Calculated properties

With r2SCAN shifted to the HSE06 gap, we obtain for trigonal Rb<sub>3</sub>Bi(PO<sub>4</sub>)<sub>2</sub> (P-3m1, no. 164) a refractive index at long wavelengths of 1.70, an electronic permittivity of 2.88, a refractive index at 589 nm of 1.72, a birefringence at long wavelengths of 0.009, a birefringence at 589 nm of 0.010 and a Abbe number of 45.